Simulation summary

With GGA-PBEsol, we obtain for polar orthorhombic (Pca21) HfO2 with Si on 12.5% of the cation sites, with the dopants filling adjacent cation planes in turn, normal to the polar phase's a axis (stress-free, Hf28Si4O64 cell, uniform polarization reversal with the polar and spacer layers swapping roles) (remark: not checked against measurements) an activation barrier for ferroelectric switching of 51.7 meV per formula unit, an energy of the switched state referenced to the as-built state, dopants staying on the same sites of 21.3 meV per formula unit and a ½ΔP on switching, c-axis component of 37.3 μC/cm².
With r²SCAN, we obtain for magnesium-doped Hf$_{0.5}$Zr$_{0.5}$O$_{2}$ in the polar Pca2_1 phase, Mg on 3.12% of cation sites with compensating V_O on 1.56% of O sites ((001) epitaxial film, biaxial strain of -1%, alloy modelled by one Zr$_{16}$Hf$_{15}$MgO$_{63}$ SQS, spatially uniform switching where the spacer layers turn polar and the polar layers turn into spacers) (remark: not checked against measurements) an activation barrier for ferroelectric switching of 57.9 meV per formula unit, an energy of the switched state referenced to the as-built state, dopants staying on the same sites of 20.7 meV per formula unit and a ½ΔP on switching, c-axis component of 51.7 μC/cm².
With HSE06 on r²SCAN+rVV10 geometries, we obtain for wurtzite AlN with In on 8.33% of the cation sites ((0001) film at +3% biaxial strain, one quasi-random Al44In4N48 cell, uniform polarization reversal through the layered hexagonal structure) (remark: not checked against measurements) an activation barrier for ferroelectric switching of 257.9 meV per formula unit.
Calculations on magnesium-doped HfO$_{2}$ in the polar Pca2_1 phase, Mg on 3.12% of cation sites with compensating V_O on 1.56% of O sites ((111) film under -2% biaxial strain, one quasirandom Hf$_{31}$MgO$_{63}$ supercell, lowest of the unconstrained polarization-reversal paths found, 32 f.u. reversed) with DFT-LDA (remark: not checked against measurements) yield an activation barrier for ferroelectric switching of 29.5 meV per formula unit.
With r²SCAN, we obtain for Lu-doped wurtzite AlN with Lu on 33.3% of cation sites (unstressed, one Al$_{32}$Lu$_{16}$N$_{48}$ SQS, +P to −P along the lowest unconstrained path located, 48 f.u. switched) (remark: not checked against measurements) an activation barrier for ferroelectric switching of 48.9 meV per formula unit.
Calculations on La-doped wurtzite Al$_{0.75}$Sc$_{0.25}$N with La on 8.33% of cation sites ((0001) film under -3% biaxial strain, one quasirandom Al$_{32}$Sc$_{12}$La$_{4}$N$_{48}$ supercell, lowest of the unconstrained polarization-reversal paths found, 48 f.u. reversed) with r²SCAN+rVV10 (remark: not checked against measurements) yield an activation barrier for ferroelectric switching of 58.7 meV per formula unit.
Calculations on Sc-doped wurtzite GaN with Sc on 8.33% of cation sites ((0001) film under -2% biaxial strain, one quasirandom Ga$_{44}$Sc$_{4}$N$_{48}$ supercell, lowest of the unconstrained polarization-reversal paths found, 48 f.u. reversed) with GGA-PBEsol (remark: not checked against measurements) yield an activation barrier for ferroelectric switching of 111.6 meV per formula unit.
Calculations on wurtzite AlN with Be on 6.25% of the cation sites and compensating vacancies on 2.08% of the N sites (stress-free, one quasi-random Al45Be3N47 cell, uniform polarization reversal through the layered hexagonal structure) with HSE06 on r²SCAN+rVV10 geometries (remark: not checked against measurements) yield an activation barrier for ferroelectric switching of 185.8 meV per formula unit.